1. Cs2I3Br (C2/m): r2SCAN+rVV10 lowest optical phonon frequency ω_opt(Γ) 41 cm^-1, max. Gamma-point phonon frequency (incl. LO/TO splitting) 167 cm^-1
2. Sr(HCO₂)(OH) (P1̄, no. 2): DFT (r2SCAN) computed smallest direct band-gap energy Eg,dir 5.09 eV
3. C1 Cd2 Th3 (P4₁32, no. 213): DFT (PBEsol) formation energy from the elements -0.19 eV per atom
4. B2 Ir3 U1 (P6/mmm, no. 191): r2SCAN+rVV10 degree of current spin polarization (negative when minority-spin dominated) -13 %, root mean square Fermi velocity 4.17 10⁵ m/s, ωp,min over all directions 2.84 eV, ρλ product 15.0 10⁻¹⁶ Ω m², ρ × λ (best axis) 8.2 10⁻¹⁶ Ω m², product of bulk resistivity and mean free path along the least favourable axis 25.5 10⁻¹⁶ Ω m²
5. cubic Laves phase LaIr₂: DFT (r2SCAN) formation energy from the elements -0.78 eV per atom
6. Br6 Cs1 Rb1 Sn2 (Amm2, no. 38): r2SCAN+rVV10 m*_DOS,e 0.40 m_0, m*e along the lightest axis 0.07 m_0, largest principal value of the conduction-band effective mass tensor 1.08 m_0, interband spacing to the next-higher band at the electron band edge 0.26 eV, DOS effective mass md* for holes 0.11 m_0, hole effective mass in the lightest direction 0.09 m_0
7. layered Li2MnO3 (C2/m): DFT (r2SCAN) crystallographic density Dx 3.95 g/cm³, E_hull (compound itself excluded from the hull) -83 meV per atom, cohesive energy (E_coh) 4.74 eV per atom; vs lab value: density 3.9 g/cm³ (monoclinic)
8. ferroelectric lithium niobate: hybrid DFT (HSE06) total magnetic moment per atom 0.00 μB/atom